Computed values

formula, symmetry, case, functional, remark, isotopic shift Δν in the harmonic approximation (³⁰Si relative to ²⁸Si at the Si atom of the defect) [1/cm]
4H-carborundum, No. 186, "pair made of antisite Si on the C sublattice and a substitutional S impurity at the C site, 4H polytype, charge +2, C1 symmetry, local vibrational mode: the highest of 3, in a phonon gap", r2SCAN, "its lab check passed, but had no case like this", -10.9